DFT results

Compound, Symmetry, System, Method, Remark, Result
pristine NiO(100) surface, -, "etch step Br2(g) → 2 Br (each on 1 Ni) (Br2 breaking its Br-Br bond), 1.38 nm² cell", r2SCAN+rVV10, a structure isn't fully relaxed; no Hubbard U, zero-point correction to the reaction energy (from the separated reactants to the product) 0.01 eV
"Cu2O(100) surface bearing 5.6 bridging OH groups per nm², representing the native oxide of copper", -, "reaction O-H* + Ru(C6H6)(chd) → O-Ru(chd)(C6H6·H)* (Ru(C6H6)(chd) = (benzene)(1,3-cyclohexadiene)ruthenium), 1.43 nm² cell, gas at 10 Pa", transition-state theory on r2SCAN+rVV10, this method missed its lab check on sticking probabilities; a lower path may exist; with estimated vibrations, log10 of the prefactor of the reaction from the adsorbed state in s⁻¹ (250 °C) 11.6; log10 of the rate constant of the reaction from the adsorbed state in s⁻¹ (250 °C) -4.3
orthorhombic Zr3As2, Pnma, "r2SCAN structure, axes b < c < a", LAK + Boltzmann transport with a constant mean free path, not checked against measurements, "transverse orbital magnetoresistance Δρ/ρ (averaged over three axes, with field times mean free path at 100 T nm) 5.2 %; transverse orbital magnetoresistance Δρ/ρ (averaged over three axes, with field times mean free path at 1000 T nm) 100 %; longitudinal orbital magnetoresistance Δρ/ρ (averaged over three axes, with field times mean free path at 100 T nm) 2.3 %; longitudinal orbital magnetoresistance Δρ/ρ (averaged over three axes, with field times mean free path at 1000 T nm) 29 %"
amorphous In-Zn oxide (In:Zn = 1:3), -, "O atom (bonded to 4 Zn at 1.90 to 2.06 Å), defect-free, quenched sample 3", r2SCAN meta-GGA, such values missed their lab check; a learned potential made the glass, quadrupole coupling C_Q of ¹⁷O -2.45 MHz; field-gradient asymmetry η 0.78
wurtzite Al0.75Sc0.25N with substitutional Hf (8.33% of cations) and substitutional C (8.33% of anions), -, "stress-free, one quasi-random Al32Sc12Hf4C4N44 cell", GGA-PBEsol, not checked against measurements, lattice constant a 3.299 Å; lattice constant c 4.929 Å
product complex for the gas-phase ligand-exchange reaction TaF5 + AlI3 → TaF4I + AlFI2, -, singlet, ωB97X-D3(BJ), -, entropy at 298 K and 1 bar relative to the separated reactants -176.2 J/(mol K); F-Al distance (additional bond between the two reactants) 1.81 Å; F-Al Mayer bond order (additional bond between the two reactants) 0.62; total Hirshfeld charge on the first reactant's atoms -0.10 e
H-saturated 4H-SiC(000-1) with single-bilayer steps, -, "reaction SiH2(g) + H* → SiH3* (insertion in a surface bond) at a surface Si atom at a step's edge, 2.62 nm² cell", rev-vdW-DF2//r2SCAN+rVV10, not checked against measurements; a structure isn't fully relaxed, transition-state energy (relative to the separated reactants) -0.84 eV
bare Mo(110), -, "ordered monolayer of the phosphonic acid C11H25O3P (R-PO(OH)2 → RPO3H* + ½ H2, R = undecyl), 4.77 molecules per nm², 1 per cell", rev-vdW-DF2, not checked against measurements, "reaction energy per molecule (from the uncoated surface and the gas, negative if favourable) -3.68 eV; reaction energy per area (from the uncoated surface and the gas, negative if favourable) -17.6 eV/nm²; work function of the uncoated surface 4.83 eV"